Computed values

NaCl-type aluminium arsenide | PBE+D3(BJ) | electronic DOS in a window of about ±0.2 eV centered on the Fermi energy 0.423 states/eV per atom | mean magnitude of the group velocity on the Fermi surface 7.436 10⁵ m/s